Q: What does LAK give for the (010) AlInN₃Sc surface (space group Imm2, no. 44) (8.9 Å film)?
A: The ionization energy is 4.49 eV.

Task: estimate the r2SCAN meta-GGA result for the (112̄0) ordered Mg₀.₂₅Zn₀.₇₅O surface (space group R3̄m, no. 166) (7.6 Å film).
Answer: CBM depth below vacuum 4.41 eV

Task: estimate the PET-OMAD-S (machine-learned potential) result for the (112̄0) HfTi₂ surface (space group P6̄m2, no. 187) (4.7 Å film).
Answer: surface energy 1.65 J/m²

Q: What does DFT (PBE) give for In4As3N (space group P-43m)?
A: The volumetric mass density is 5.650 g/cc, the average nearest-neighbor distance is 2.424 Å, the a-axis length is 5.898 Å, the mean N–neighbor distance (4 nearest neighbors) is 2.285 Å and the mean As–neighbor distance (4 nearest neighbors) is 2.656 Å.

Q: What does LAK give for the (112̄0) ordered In₀.₅Al₀.₅N surface (space group R3m, no. 160) (6.6 Å film) (remark: doubtful: it includes the strain energy of another functional's geometry)?
A: The surface energy is 1.52 J/m².

Task: estimate the DFT-LDA result for a nitrogen dopant on an oxygen site (N_{O}) in ordered Mg₀.₅Zn₀.₅O (space group R3̄m, no. 166) (1 in 14) (remark: doubtful: it includes the strain energy of another functional's geometry).
Answer: substitutional energy 5.26 eV

Task: estimate the WC result for a nitrogen dopant on an oxygen site (N_{O}) (1-fold site) in CdSeO₃ (cadmium selenite) (space group Pnma, no. 62) (4.17% N).
Answer: calculated widest band gap in the vicinity of the Fermi level 2.175 eV and calculated energy separation between the highest filled and lowest empty states 0.636 eV

Q: What does DFT-LDA give for the (100) AlAs₃Ga₂ surface (space group Imm2, no. 44) (4.0 Å film)?
A: The CBM depth below vacuum is 3.90 eV.

Q: What does DFT (PBE) give for the (112̄0) La₂NiSi₃ surface (space group P6̄m2, no. 187) (8.1 Å film)?
A: The near-Fermi-level density of states (DOS, window half-width ≈ 0.2 eV) is 0.753 states/eV per atom.

Task: estimate the revPBE+D3(BJ) result for an isolated sheet of SSeSn (space group P3m1, no. 156) (2 layers).
Answer: ionization energy 5.87 eV

Q: What does SevenNet-l3i5 (machine-learned potential) give for the (110) ordered MgS₀.₅Se₀.₅ surface (space group P4/mmm, no. 123) (13.3 Å film)?
A: The surface energy is 0.29 J/m².

Q: What does DFT (PBEsol) give for Al₄CoCu (space group I422, no. 97)?
A: The a-axis length is 5.879 Å, the cell parameter along the c axis is 4.839 Å, the volumetric mass density is 4.575 g/cc, the average nearest-neighbor distance is 2.473 Å and the mean Co–neighbor distance (10 nearest neighbors) is 2.483 Å.

Q: What does DFT (PBE) give for a neutral missing hafnium atom (v_{Hf}) in ordered Hf₀.₅Zr₀.₅O₂ (space group P2₁/m, no. 11) (24-atom cell) (remark: doubtful)?
A: The net magnetic moment of the simulation cell (spin only) is 4.002 μ_B.

Q: What does DFT-LDA give for BGa₂P₂Sb (space group P1, no. 1) (remark: doubtful: the gap is so narrow that the bands may be inverted)?
A: The hole effective mass (harmonic mean over directions) is 0.175 m₀.

Q: What does PBE+D3(BJ) give for an isolated sheet of ordered W₀.₅Mo₀.₅S₀.₅Se₁.₅ (space group Cm, no. 8) (1 layer) (remark: doubtful)?
A: The ionization energy is 5.47 eV.

Q: What does SevenNet-l3i5+D3(BJ) (machine-learned potential) give for a neutral missing sulfur atom (v_{S}) (site 1 of 6) in CdS₆Zn₅ (space group P3m1, no. 156) (36-atom cell, from the pure elements)?
A: The defect formation energy is 4.20 eV.

Task: estimate the r2SCAN meta-GGA result for a neutral indium antisite on the gallium site (In_{Ga}) (site 5 of 5) in ordered In₀.₃₇₅Ga₀.₆₂₅N (space group P3m1, no. 156) (48-atom cell, from the pure elements).
Answer: defect formation energy 1.00 eV

Q: What does DFT (PBE) give for an iodine dopant on a sulfur site (I_{S}) (site 3 of 3) in Al₂S₃ (aluminium sulphide) (space group Cc, no. 9) (1 in 18)?
A: The a-axis length is 11.57 Å, the lattice parameter b is 6.643 Å, the cell parameter along the c axis is 7.051 Å, the mean dopant–neighbour distance over the 2 closest atoms is 2.756 Å and the change in cell volume per atom is 4.234 %.

Q: What does r2SCAN meta-GGA give for the (100) TiW surface (space group Cmmm, no. 65) (11.0 Å film)?
A: The average nearest-neighbor distance is 2.674 Å, the distance between the top and bottom atomic planes of the slab is 9.372 Å and the shortest interatomic contact is 2.608 Å.

Q: What does DFT (PBE) give for ordered Zr₀.₅Ti₀.₅Sn (space group Pmn2₁, no. 31)?
A: The near-Fermi-level density of states (DOS, window half-width ≈ 0.2 eV) is 0.385 states/eV per atom.

Task: estimate the DFT (PBE) result for GeO₇ScSiY (space group P1, no. 1) (remark: doubtful).
Answer: hole effective mass (harmonic mean over directions) 2.463 m₀

Q: What does r2SCAN meta-GGA give for Ca3GeS (space group Imma)?
A: The volume per atom is 28.4 Å³/atom.

Q: What does HSE06@PBE give for a sheet of BiSb3Te5Se (remark: doubtful)?
A: The CBM depth below vacuum is 4.04 eV.

Q: What does DFT (PBE) give for the (112̄0) CGePbSi surface (space group R3m, no. 160) (7.7 Å film)?
A: The surface energy is 0.76 J/m².

In the lab, PdTe2 (P-3m1) shows a formation enthalpy of -75.75 kJ/mol, or -0.2617 eV/atom (298.15 K, solution calorimetry).
Q: What does DFT (PBE) give for PdTe₂ (palladium ditelluride) (space group Pa3̄, no. 205) (remark: doubtful: it includes the strain energy of another functional's geometry)?
A: The ΔHf is -0.25 eV/atom.

Q: What does HSE06@PBE give for the (112̄0) GeSi₂ surface (space group P3m1, no. 156) (3.9 Å film, hydrogen-capped)?
A: The CBM depth below vacuum is 2.60 eV.

Task: estimate the SCAN result for Nb₆Sn₆Y (space group P6/mmm, no. 191).
Answer: near-Fermi-level density of states (DOS, window half-width ≈ 0.4 eV) 0.373 states/eV per atom

Q: What does r2SCAN meta-GGA give for the (001) rocksalt hafnium(III) nitride surface (13.5 Å film) (remark: doubtful: it includes the strain energy of another functional's geometry)?
A: The surface energy is 1.64 J/m².

Q: What does PW91 give for the (111) surface plane of Rh (metallic rhodium) (10.9 Å film)?
A: The surface energy is 1.98 J/m².

Task: estimate the DFT-LDA result for the (11-20) surface of Hg2SSe (space group P3m1) (8.7 Å film).
Answer: ionization energy 5.85 eV

Q: What does r2SCAN meta-GGA give for CGe₅Si₅Sn (space group Pm, no. 6)?
A: The near-Fermi-level density of states (DOS, window half-width ≈ 0.4 eV) is 0.090 states/eV per atom.

Q: What does DFT-LDA give for the (112̄0) Co₂Ge₂Ni surface (space group P3m1, no. 156) (3.8 Å film)?
A: The workfunction is 4.95 eV.